Task: estimate the DFT-r2SCAN result for Tl3MgOF5 (I4mm).
Answer: computed band gap Eg 2.52 eV

Task: estimate the DFT-r2SCAN result for NaMn3O6 (P1, #1).
Answer: ΔEf -2.03 eV per atom